At the DFT (PBEsol) level, the (110) tetragonal PtRhScY surface (space group No. 99) (4.7 Å thick film) shows a work function of 3.42 eV. According to HSEsol, the (100) tetragonal Ag₄Ti surface (space group No. 87) (16.1 Å thick film) has a work function of 4.36 eV. According to DFT (PBEsol), the (112̄0) hexagonal Cu₃Ni surface (space group No. 187) (7.5 Å thick film) has a work function of 4.51 eV. According to optB88-vdW, the (11-20) surface of TaMo3C2N2 (space group P-6m2) (4.3 Å film) has a work function of 4.41 eV. According to HISS, the (0001) hexagonal Pt₂Te surface (space group No. 194) (17.4 Å thick film) has a work function of 5.01 eV. At the DFT (r2SCAN) level, the (10-10) surface of CuGe (space group P63/mmc) (13.1 Å film) shows a work function of 4.63 eV. At the TM level, a neutral Te monovacancy (V_Te) (next to 2 Hf and 1 Ti) in a sheet of TiZrHf₂Te₈ (periodic cell with 36 atoms) shows a work function of 4.66 eV. At the DFT (PBEsol) level, the (001) surface of MgAg8Sn2 (space group C2/m) (12.7 Å film) shows a work function of 4.30 eV. At the DFT (LDA) level, the (0001) hexagonal SnAg₃ surface (space group No. 194) (9.5 Å thick film) (remark: doubtful) shows a work function of 4.69 eV. At the DFT (PBEsol) level, the (100) tetragonal AuSrP surface (space group No. 119) (6.4 Å thick film) shows a work function of 3.46 eV. At the MS-PBEl level, the (110) monoclinic FeSc₅ surface (space group No. 12) (12.2 Å thick film) shows a work function of 2.71 eV. At the DFT (r2SCAN) level, the (110) surface of Au3In2Bi2 (space group C2/m) (12.2 Å film) (remark: doubtful: the cells may differ in a second way, such as a distortion that only some of them made, so their differences needn't come from the stated change) shows a work function of 4.15 eV. According to DFT (LDA), the (110) surface of IrNiCu2 (space group P4mm) (3.7 Å film) (remark: doubtful) has a work function of 5.04 eV. According to hybrid DFT (HSE06), the (11-20) surface of Ca4La (space group R-3m) (3.8 Å film) has a work function of 2.86 eV. At the DFT (PBEsol) level, a neutral S monovacancy (V_S) (next to 2 Mo and 1 Ta) in a sheet of Mo₂TaS₆ (periodic cell with 27 atoms) (remark: doubtful) shows a work function of 5.66 eV. According to hybrid DFT (HSE06), the (101̄0) hexagonal ZnPtSr surface (space group No. 189) (18.8 Å thick film) has a work function of 2.27 eV.